First-principles data

Compound	Case	Functional	d(Si-Ga) of the new bond, product [angstrom]	d(Si-As) of the new bond, product [angstrom]
clean (110) surface of GaAs	reaction Si2H6(g) → SiH3* + SiH3* (dissociative adsorption; SiH3 goes to the Ga atom and SiH3 to the As atom) at two top atoms that face each other across a trough (bare Ga and bare As), 1.35 nm² surface cell	r2SCAN+rVV10	2.42	2.34